- CH3 on a Si(100)-(2×1) slab whose dimer atoms each carry one Cl, 0.85 intact molecules per nm²: HSE06-D3//r2SCAN+rVV10 (remark: not checked against measurements; a bond of the surface opens) Ead (negative values indicate attraction to the surface) -0.87 eV